DFT results

formula; method; remark; result
NaH(100)/KCl(100) interface; r²SCAN+rVV10 with HSE06 band edges; -; "VBM of NaH relative to KCl 2.58 eV; CBM of NaH relative to KCl 0.884 eV"
F-43m SiC(110) on Pnma GeS(001), fit 2; r²SCAN+rVV10 with HSE06 band edges; -; "VBM of SiC relative to GeS -0.299 eV; CBM of SiC relative to GeS 0.236 eV"
cubic ZnS(110)/MgTe(11-20) interface; r²SCAN+rVV10 with HSE06 band edges; -; "VBM of ZnS relative to MgTe -0.580 eV; CBM of ZnS relative to MgTe -0.289 eV"
NaBr(100)/AlN(10-10) interface; r²SCAN+rVV10 with HSE06 band edges; -; "VBM of NaBr relative to AlN -1.05 eV; CBM of NaBr relative to AlN -1.36 eV"
BP(110)/RuSi(110) interface; r²SCAN+rVV10 with HSE06 band edges; -; "VBM of BP relative to RuSi -0.995 eV; CBM of BP relative to RuSi 0.259 eV"
Pb3O4(100)/AgBr(110) interface, coincidence cell 2; r²SCAN+rVV10 with HSE06 band edges; -; "VBM of Pb3O4 relative to AgBr -0.491 eV; CBM of Pb3O4 relative to AgBr -0.693 eV"
Bi2Ti4O11(100)/GaP(100) interface; r²SCAN+rVV10 with HSE06 band edges; -; "VBM of Bi2Ti4O11 relative to GaP -2.67 eV; CBM of Bi2Ti4O11 relative to GaP -1.33 eV"
P42/mnm GeO2(100) on P42/nmc HfO2(001), fit 2; r²SCAN+rVV10 with HSE06 band edges; -; "VBM of GeO2 relative to HfO2 0.789 eV; CBM of GeO2 relative to HfO2 -1.77 eV"
GaAs(110)/SrCN2(01-12) interface; r²SCAN+rVV10 with HSE06 band edges; -; "VBM of GaAs relative to SrCN2 2.71 eV; CBM of GaAs relative to SrCN2 -0.397 eV"
Cmcm La3TaO7(110) on R-3m KLuS2(0001); r²SCAN+rVV10 with HSE06 band edges; -; "VBM of La3TaO7 relative to KLuS2 -0.127 eV; CBM of La3TaO7 relative to KLuS2 1.52 eV"
cubic LaAlO3(100)/BiOF(001) interface; r²SCAN+rVV10 with HSE06 band edges; -; "VBM of LaAlO3 relative to BiOF 0.850 eV; CBM of LaAlO3 relative to BiOF 1.52 eV"
P4/nmm Ba2OTe(001) on Pmc21 AlInN2(100) [wurtzite (11-20)]; r²SCAN+rVV10 with HSE06 band edges; -; "VBM of Ba2OTe relative to AlInN2 0.260 eV; CBM of Ba2OTe relative to AlInN2 0.161 eV"
zinc-blende BN(110)/RbH(100) interface; r²SCAN+rVV10 with HSE06 band edges; -; "VBM of BN relative to RbH -3.47 eV; CBM of BN relative to RbH -1.58 eV"
Ge(100)/Mg2NF(100) interface, coincidence cell 4; r²SCAN+rVV10 with HSE06 band edges; -; "VBM of Ge relative to Mg2NF 2.31 eV; CBM of Ge relative to Mg2NF -0.693 eV"
WSe2(0001)/BaCu2O2(100) interface; r²SCAN+rVV10 with HSE06 band edges; -; "VBM of WSe2 relative to BaCu2O2 -0.385 eV; CBM of WSe2 relative to BaCu2O2 -1.55 eV"
PrAlO3(10-11)/TiO2(101) (P4_2/mnm) interface; r²SCAN+rVV10 with HSE06 band edges; 4f levels left out; "VBM of PrAlO3 relative to TiO2 0.117 eV; CBM of PrAlO3 relative to TiO2 2.19 eV"
ZrGeTe4(010)/As2Te3(001) interface; r²SCAN+rVV10 with HSE06 band edges; -; "VBM of ZrGeTe4 relative to As2Te3 -0.0116 eV; CBM of ZrGeTe4 relative to As2Te3 -0.0386 eV"
CdBr2(0001) [4H polytype]/InSe(0001) (P6_3/mmc) interface; r²SCAN+rVV10 with HSE06 band edges; -; "VBM of CdBr2 relative to InSe -2.20 eV; CBM of CdBr2 relative to InSe 0.565 eV"
Pm-3m CsAu(110) on Fd-3m Ge(100), fit 4; r²SCAN+rVV10 with HSE06 band edges; -; "VBM of CsAu relative to Ge -0.869 eV; CBM of CsAu relative to Ge -0.470 eV"
AgGaTe2(110)/Ba2BiSbO6(11-20) interface; r²SCAN+rVV10 with HSE06 band edges; -; "VBM of AgGaTe2 relative to Ba2BiSbO6 1.71 eV; CBM of AgGaTe2 relative to Ba2BiSbO6 0.0666 eV"
R-3m Cs2O(10-14) on Pm-3m CsPbBr3(100); r²SCAN+rVV10 with HSE06 band edges; -; "VBM of Cs2O relative to CsPbBr3 0.417 eV; CBM of Cs2O relative to CsPbBr3 1.66 eV"
Pm-3m Sr3BiN(110) on Fm-3m KCl(100); r²SCAN+rVV10 with HSE06 band edges; -; "VBM of Sr3BiN relative to KCl 5.49 eV; CBM of Sr3BiN relative to KCl -0.378 eV"
Ca3BiN(110)/ScAlN2(010) [wurtzite (10-10)] interface, coincidence cell 2; r²SCAN+rVV10 with HSE06 band edges; -; "VBM of Ca3BiN relative to ScAlN2 2.56 eV; CBM of Ca3BiN relative to ScAlN2 -0.937 eV"
BaHI(001)/MgF2(100) interface; r²SCAN+rVV10 with HSE06 band edges; -; "VBM of BaHI relative to MgF2 5.41 eV; CBM of BaHI relative to MgF2 -0.732 eV"
zinc-blende BN(110)/Ho2O3(110) interface; r²SCAN+rVV10 with HSE06 band edges; 4f levels left out; "VBM of BN relative to Ho2O3 1.11 eV; CBM of BN relative to Ho2O3 1.36 eV"
P63mc CdS(10-10) on I4/mmm Ba2HfS4(001), fit 2; r²SCAN+rVV10 with HSE06 band edges; -; "VBM of CdS relative to Ba2HfS4 -0.610 eV; CBM of CdS relative to Ba2HfS4 -0.0416 eV"
K2Se3(110)/Li3P(10-10) interface; r²SCAN+rVV10 with HSE06 band edges; -; "VBM of K2Se3 relative to Li3P 0.00883 eV; CBM of K2Se3 relative to Li3P 0.207 eV"
Cu2CdSiTe4(110)/Hf2N2S(01-11) interface; r²SCAN+rVV10 with HSE06 band edges; -; "VBM of Cu2CdSiTe4 relative to Hf2N2S 0.330 eV; CBM of Cu2CdSiTe4 relative to Hf2N2S -0.280 eV"
BaF2(110)/ScNiBi(110) interface, coincidence cell 2; r²SCAN+rVV10 with HSE06 band edges; -; "VBM of BaF2 relative to ScNiBi -7.17 eV; CBM of BaF2 relative to ScNiBi 1.46 eV"
BaZrO3(110)/Cu3VS4(110) interface; r²SCAN+rVV10 with HSE06 band edges; -; "VBM of BaZrO3 relative to Cu3VS4 -1.92 eV; CBM of BaZrO3 relative to Cu3VS4 0.753 eV"
CuBSe2(103)/t-ZrO2(100) interface, coincidence cell 2; r²SCAN+rVV10 with HSE06 band edges; -; "VBM of CuBSe2 relative to ZrO2 2.82 eV; CBM of CuBSe2 relative to ZrO2 -0.528 eV"
monoclinic HfZrO4(102) [ferroelectric hafnia (210)]/Mg3P2O8(011) interface, coincidence cell 2; r²SCAN+rVV10 with HSE06 band edges; -; "VBM of HfZrO4 relative to Mg3P2O8 1.17 eV; CBM of HfZrO4 relative to Mg3P2O8 -0.353 eV"